DFT results

- LiMgTiOsO6 in R3: r2SCAN+U formation energy from the elements -2.38 eV atom⁻¹
- Lu2CdTiO6 in R3: r²SCAN formation energy from the elements -3.17 eV atom⁻¹